First-principles data

The F_Cu-H_i pair in Cu (Fm-3m, No. 225) (pair at 2.09 Å in a cell of 108 lattice sites, no bridging host atoms, 3 Cu in the first shell of H) was studied in RPBE on rescaled r2SCAN geometries (remark: not checked against measurements), where its binding energy (positive for attraction) equals 0.070 eV.